With HSE06 on r2SCAN geometries, we obtain for substitutional N on the Si site at the C-core 30° Shockley partial in SiC (silicon carbide) (#216) (Burgers vector 1/6⟨112⟩, line along ⟨110⟩, glide plane (111), core structure: glide set, with its core atoms paired along the line, one defect per 12.3 Å of line) (remark: not checked against measurements) a most stable charge state (at the core, Fermi level at mid-gap) of 0.00 e, a most stable charge state (in the bulk, Fermi level at mid-gap) of 1 e, a transition level above the bulk valence band (+1/0, at the core) of 0.84 eV, a transition level above the bulk valence band (0/-1, at the core) of 2.06 eV, a transition level above the bulk valence band (+1/0, in the bulk) of 1.86 eV and a transition level above the bulk valence band (0/-1, in the bulk) of 2.19 eV.